First-principles data

L12 Mn3Ge (space group Pm-3m), -2.4% uniaxial strain along [001] by GGA-PBEsol → lowest zone-centre optic mode frequency (negative when imaginary) 187.3 cm⁻¹
Ti2TaMoSi4 (space group Pmm2) by GGA-PBEsol → lowest zone-centre optic mode frequency (negative when imaginary) 82.29 cm⁻¹
ordered In0.8Ga0.2P0.2As0.8 (space group R3m) by PET-MAD-S 1.6 (machine-learned potential) → lowest zone-centre optic mode frequency (negative when imaginary) 33.38 cm⁻¹
AgTaCl6 (space group R-3) by PET-OMAD-S+D3(BJ) (machine-learned potential) → lowest zone-centre optic mode frequency (negative when imaginary) 55.16 cm⁻¹